LDA predicts that rhombohedral Ga7As2Sb5 in #160 has a ΔE_f of -0.18 eV atom⁻¹.

r2SCAN+rVV10 predicts that rhombohedral BiSb in #160 (remark: doubtful: it includes the strain energy of another functional's geometry) has a total energy with respect to the P21/m structure of -19.60 meV atom⁻¹.